Relaxed structures from a DFT study of a free-standing (001) film of 6 cation layers cut from polar orthorhombic (Pca21) HfO2; polar axis c, 1×2 cell, with 1 × (F⁻ added on the positive face and O replaced by F on the negative face) per 52 Å² cell

They can include metastable forms, forms that only their symmetry keeps from distorting, and reference structures, such as a clean host or a free molecule. Many lattices were held, and may come from another functional. Learned potentials proposed many of the starting structures, and made any amorphous part.

A film (2 F, 24 Hf and 47 O atoms), relaxed in r2SCAN+rVV10:
73
Lattice="5.0147 0 0 0 10.4495 0 0 0 29.2" pbc="T T F"
O 2.286 6.328 7.045
F 2.449 9.418 7.008
O 0.012 3.876 7.274
O 4.994 8.558 7.502
O 4.81 1 7.642
Hf 3.301 7.697 8.032
Hf 1.117 5.227 8.193
Hf 0.964 10.034 8.27
Hf 4.095 2.631 8.488
O 4.628 6.432 8.995
O 2.545 3.926 9.134
O 2.357 1.255 9.327
O 2.552 8.989 9.5
O 2.159 6.482 9.652
O 0.099 4.064 9.834
O 0.15 9.396 10.146
O 4.77 1.684 10.213
Hf 3.689 5.401 10.556
Hf 3.542 0.097 10.689
Hf 1.458 2.728 10.657
Hf 1.349 7.881 10.971
O 2.77 3.974 11.801
O 0.19 6.114 11.803
O 2.294 1.342 11.969
O 2.655 9.193 12.036
O 2.706 6.593 12.059
O 0.406 3.322 12.466
O 4.609 0.583 12.555
O 0.439 8.484 12.754
Hf 3.766 2.397 13.212
Hf 1.408 5.039 13.167
Hf 1.296 10.339 13.343
Hf 3.692 7.783 13.401
O 2.742 3.838 14.391
O 2.359 1.241 14.524
O 2.326 6.445 14.486
O 2.751 9.116 14.62
O 0.3 4.543 14.843
O 4.763 1.863 14.935
O 4.74 7.057 14.975
O 0.358 9.781 15.125
Hf 1.392 2.83 15.714
Hf 3.656 5.407 15.792
Hf 1.345 7.998 15.764
Hf 3.69 0.255 15.876
O 2.356 4.302 16.898
O 2.528 6.888 16.942
O 2.585 1.694 17.008
O 0.069 3.282 17.303
O 2.724 9.373 17.277
O 0.291 8.399 17.44
O 4.863 0.697 17.595
O 4.638 5.926 17.599
Hf 1.056 4.806 18.354
Hf 3.692 7.618 18.452
Hf 1.231 10.028 18.461
Hf 3.881 2.261 18.557
O 2.411 3.482 19.436
O 2.179 6.138 19.428
O 2.422 0.939 19.513
O 4.836 9.135 19.655
O 4.882 3.909 19.897
O 2.357 8.811 20.039
O 4.545 6.622 20.292
O 4.797 1.345 20.368
Hf 3.26 4.991 20.68
Hf 1.538 2.269 20.944
Hf 3.625 10.231 21.045
Hf 0.83 7.875 21.059
O 2.313 3.823 21.941
F 2.17 6.617 21.98
O 2.319 0.857 22.071
O 4.768 9.032 22.192

A film (2 F, 24 Hf and 47 O atoms), relaxed in r2SCAN+rVV10:
73
Lattice="5.0147 0 0 0 10.4495 0 0 0 29.1" pbc="T T F"
O 2.295 6.355 7.045
F 2.454 9.442 6.978
O 5.013 3.927 7.27
O 4.998 8.59 7.471
O 4.808 1.041 7.631
Hf 3.312 7.732 8.02
Hf 1.115 5.267 8.193
Hf 0.969 10.069 8.237
Hf 4.085 2.668 8.477
O 4.647 6.495 9.02
O 2.534 3.959 9.127
O 2.35 1.292 9.294
O 2.545 9.024 9.469
O 2.171 6.512 9.649
O 0.091 4.106 9.828
O 0.152 9.442 10.112
O 4.753 1.731 10.208
Hf 1.446 2.764 10.646
Hf 3.689 5.434 10.561
Hf 3.536 0.127 10.662
Hf 1.331 7.909 10.943
O 2.77 3.996 11.792
O 0.159 6.146 11.826
O 2.278 1.358 11.92
O 2.658 9.201 11.997
O 2.666 6.602 12.069
O 4.597 0.622 12.545
O 0.409 3.369 12.487
O 0.415 8.517 12.702
Hf 3.737 2.433 13.178
Hf 1.43 5.082 13.182
Hf 1.297 10.348 13.293
Hf 3.695 7.786 13.389
O 2.344 1.275 14.447
O 2.737 3.873 14.38
O 2.366 6.469 14.521
O 2.734 9.125 14.572
O 4.71 1.947 14.941
O 0.338 4.616 14.902
O 4.752 7.124 14.994
O 0.366 9.817 15.071
Hf 1.359 2.869 15.689
Hf 3.679 0.251 15.789
Hf 1.361 8.039 15.819
Hf 3.708 5.464 15.852
O 2.382 1.535 16.923
O 2.637 4.105 16.966
O 2.342 6.729 17.047
O 2.698 9.343 17.181
O 0.255 3.443 17.391
O 0.27 8.54 17.423
O 4.744 0.844 17.466
O 4.63 6.06 17.651
Hf 3.696 2.479 18.255
Hf 1.273 5.114 18.294
Hf 1.243 10.286 18.319
Hf 3.678 7.832 18.534
O 2.288 1.282 19.387
O 2.631 3.815 19.439
O 2.289 6.404 19.512
O 4.802 9.515 19.552
O 2.332 9.158 19.929
O 0.185 4.43 20.043
O 4.688 1.818 20.173
O 4.548 7.072 20.34
Hf 3.46 5.268 20.711
Hf 1.49 2.72 20.823
Hf 3.584 0.246 20.911
Hf 0.809 8.363 21.088
O 2.212 1.233 21.928
O 2.438 4.143 21.923
F 2.057 7.172 22.091
O 4.717 9.574 22.122

A film (2 F, 24 Hf and 47 O atoms), relaxed in r2SCAN+rVV10:
73
Lattice="5.0147 0 0 0 10.4495 0 0 0 29.2" pbc="T T F"
F 2.484 4.219 6.988
O 2.335 1.135 7.071
O 0.003 9.181 7.281
O 0.003 3.364 7.443
O 4.829 6.286 7.633
Hf 3.347 2.517 8.04
Hf 1.138 0.052 8.212
Hf 0.979 4.847 8.223
Hf 4.099 7.906 8.483
O 4.705 1.317 9.077
O 2.538 9.171 9.128
O 2.347 6.498 9.311
O 2.532 3.791 9.473
O 2.218 1.277 9.672
O 0.101 9.328 9.822
O 0.133 4.228 10.069
O 4.735 6.961 10.237
Hf 3.712 0.2 10.582
Hf 3.521 5.343 10.674
Hf 1.45 7.973 10.655
Hf 1.289 2.675 10.914
O 0.181 0.898 11.811
O 2.776 9.221 11.795
O 2.599 3.983 11.997
O 2.273 6.581 11.953
O 2.651 1.369 12.117
O 0.414 8.595 12.449
O 0.316 3.327 12.596
O 4.576 5.83 12.594
Hf 3.767 7.663 13.171
Hf 1.446 10.311 13.178
Hf 1.268 5.065 13.328
Hf 3.648 2.589 13.398
O 2.744 9.068 14.364
O 2.315 6.485 14.498
O 2.639 3.84 14.6
O 2.397 1.205 14.66
O 4.849 1.87 14.798
O 0.329 9.716 14.799
O 4.733 7.163 14.95
O 0.297 4.432 15.084
Hf 3.669 5.424 15.706
Hf 1.411 8.125 15.691
Hf 3.863 0.227 15.796
Hf 1.288 2.657 16.036
O 0.406 0.923 16.934
O 2.769 9.372 16.948
O 2.38 6.779 17.047
O 2.723 4.173 17.138
O 2.762 1.534 17.337
O 4.802 6.056 17.278
O 0.393 8.811 17.463
O 0.306 3.515 17.687
Hf 3.929 7.662 18.213
Hf 1.363 5.351 18.277
Hf 1.449 10.428 18.386
Hf 3.679 2.815 18.624
O 4.967 1.321 19.378
O 2.836 6.327 19.542
O 2.964 9.022 19.451
O 2.118 3.881 19.638
O 0.365 6.819 19.584
O 2.474 1.244 20.015
O 0.552 9.431 20.199
O 4.602 3.806 20.44
Hf 1.779 7.804 20.649
Hf 3.999 0.061 20.809
Hf 1.026 2.445 20.99
Hf 3.041 4.894 21.187
O 2.282 6.519 22.048
F 2.813 9.288 21.972
O 4.935 1.214 22.057
O 2.12 3.532 22.212

A film (2 F, 24 Hf and 47 O atoms), relaxed in r2SCAN+rVV10:
73
Lattice="5.0147 0 0 0 10.4495 0 0 0 29.2" pbc="T T F"
F 2.545 6.816 7.005
O 2.698 3.728 7.06
O 4.977 1.288 7.277
O 5.013 5.963 7.497
O 0.175 8.857 7.624
Hf 1.684 5.103 8.041
Hf 3.87 2.631 8.206
Hf 4.028 7.439 8.267
Hf 0.902 0.028 8.477
O 0.348 3.847 9.014
O 2.446 1.333 9.151
O 2.631 9.11 9.301
O 2.448 6.393 9.491
O 2.815 3.885 9.676
O 4.9 1.466 9.83
O 4.843 6.787 10.151
O 0.217 9.528 10.191
Hf 1.283 2.805 10.566
Hf 3.545 0.135 10.651
Hf 1.46 7.941 10.676
Hf 3.648 5.279 10.983
O 2.192 1.363 11.823
O 4.778 3.511 11.802
O 2.716 9.184 11.931
O 2.348 6.581 12.022
O 2.273 3.975 12.1
O 4.567 0.732 12.461
O 0.412 8.443 12.521
O 4.562 5.86 12.787
Hf 3.528 2.463 13.169
Hf 1.258 10.272 13.172
Hf 3.723 7.751 13.311
Hf 1.303 5.152 13.458
O 2.276 1.234 14.493
O 2.646 9.118 14.459
O 2.67 3.843 14.571
O 2.286 6.527 14.564
O 4.712 2.035 14.757
O 0.213 9.703 14.836
O 0.319 4.478 15.112
O 4.675 7.195 15.091
Hf 3.747 0.313 15.719
Hf 3.642 5.405 15.74
Hf 1.354 8.175 15.782
Hf 1.214 2.691 15.991
O 0.349 0.928 16.862
O 2.744 9.445 16.975
O 2.653 4.205 17.143
O 2.319 6.805 17.088
O 2.7 1.588 17.258
O 4.717 6.031 17.352
O 0.374 8.816 17.544
O 0.25 3.516 17.663
Hf 3.877 7.678 18.25
Hf 1.309 5.368 18.303
Hf 1.386 0.021 18.368
Hf 3.617 2.835 18.594
O 4.905 1.339 19.343
O 2.905 9.037 19.472
O 2.074 3.902 19.633
O 2.77 6.351 19.566
O 0.301 6.844 19.631
O 2.417 1.275 19.967
O 0.503 9.472 20.23
O 4.557 3.84 20.409
Hf 1.72 7.836 20.678
Hf 3.938 0.089 20.798
Hf 0.972 2.478 20.963
Hf 3.001 4.923 21.188
O 4.861 1.269 22.033
F 2.758 9.336 21.987
O 2.256 6.546 22.067
O 2.065 3.554 22.195
